According to DFT-r2SCAN, wurtzite AlN co-doped with Li (4.17% of cation sites) and Hf (8.33% of cation sites) (stress-free, one quasi-random Al42Hf4Li2N48 cell) (remark: the same calculation in r2SCAN+rVV10 missed its lab check) has an in-plane optical dielectric constant (perpendicular to c) of 4.46 and an ε∞ (E ∥ c) of 4.68.

According to DFT (LDA), wurtzite AlN co-doped with Zn (8.33% of cation sites) and Zr (8.33% of cation sites) ((0001) film at 0% biaxial strain, one quasi-random Al40Zn4Zr4N48 cell) (remark: the same calculation in r2SCAN+rVV10 missed its lab check) has an in-plane optical dielectric constant (perpendicular to c) of 5.04 and an ε∞ (E ∥ c) of 5.36.

According to DFT-PBEsol, wurtzite GaN co-doped with Ca (12.5% of cation sites) and Zr (12.5% of cation sites) (stress-free, one quasi-random Ga36Ca6Zr6N48 cell) (remark: the same calculation in r2SCAN+rVV10 missed its lab check) has an in-plane optical dielectric constant (perpendicular to c) of 6.40 and an ε∞ (E ∥ c) of 6.60.

At the r2SCAN+rVV10 level, Al0.75Sc0.25N (wurtzite), B content 12.5% of cation sites (stress-free, one quasi-random Al30Sc12B6N48 cell) (remark: this method missed its lab check) shows an in-plane optical dielectric constant (perpendicular to c) of 5.01 and an ε∞ (E ∥ c) of 5.20.